When a neutral Te-on-S antisite (site 2 of 4) in In3GaS4Te2 (Cm) (30-atom cell, from the pure elements) is calculated with PBEsol, the ΔEf is 0.56 eV.

We ran SCAN+rVV10 on the (101) face of tetragonal Cs2GeCl4Br2 (No. 139) (11.9 Å film) and found that its valence band maximum below the vacuum level is 6.51 eV.

We ran PET-OMat-S (machine-learned potential) on ZrAuIn (P-62m) and found that its elastic stiffness constant C44 is 64.45 GPa, its Poisson's ratio (Hill) is 0.325, its isotropic aggregate VP is 3.999 km/s, its polycrystalline transverse sound velocity is 2.038 km/s and its elastic-constant Debye temperature TD is 246.5 K.

Measurements on undoped YCuO2 (phase not stated) find an optical gap of 3.5 eV. When a Mo-on-Cu substitution in 3R-YCuO2 (1 in 13) is calculated with HSE06+SOC, the calculated largest eigenvalue gap in the neighborhood of the Fermi level is 2.047 eV, the calculated HOMO-LUMO energy gap ΔEHL is 2.047 eV, the total magnetization of the cell is 4.983 μB, the largest single-site spin moment (m_max) is 3.505 μB and the maximum absolute m_orb over all atomic sites is 0.012 μB.